At the PBE0-D3(BJ) on r2SCAN+rVV10 geometries level, one Kr atom in amorphous SiO2 of ordinary density, built by bond switching (at one cell's lowest site, centred 3.21 Å from the nearest atom of the undisturbed glass, closest contact Kr to O 3.26 Å) (remark: not checked against measurements; the glass is a bond-switching model) shows an E_sol (vs. free gas, < 0 if bound) of -0.27 eV. At the r2SCAN meta-GGA level, N bound to the Si vacancy in IrSi [Pnma] (N next to 4 Ir, host Ir displaced off the lattice sites, including the vacancy's formation, N taken from NH3 with release of H2, removed Si referred to the pure element) (remark: not checked against measurements) shows an E_sol (no ZPE) of 5.26 eV and a zero-point-corrected energy of solution ΔE_sol of 4.84 eV. At the r2SCAN meta-GGA level, Co on Al's site in RuAl [Pm-3m] (rich limits set by the pure elements or spontaneous vacancies, ignoring other compounds) (remark: not checked against measurements) shows an E_sol(Co), Ru-rich, μ_Co = E_bulk(Co) of 0.38 eV and an E_sol(Co), Al-rich, μ_Co = E_bulk(Co) of 1.80 eV. According to PBE0-D3(BJ) on r2SCAN+rVV10 geometries, one HCl molecule in sp²-bonded amorphous phase of BN (at one cell's lowest site, centred 2.8 Å from the nearest atom of the undisturbed glass, closest contact H to N 2.34 Å) (remark: not checked against measurements; the glass is a bond-switching model; for the intact gas, which may also react with the glass) has an E_sol (vs. free gas, < 0 if bound) of -0.17 eV.